{"compound": "orthorhombic Cr1 Mo1 Ru1", "space_group": "Imma", "method": "LDA", "density of states within about 0.4 eV of the Fermi energy [states/eV per atom]": 0.811}
{"compound": "monoclinic Al2 Cu1 I1 Se3", "space_group": "Cm", "method": "HSE", "calculated band gap [eV]": 2.36}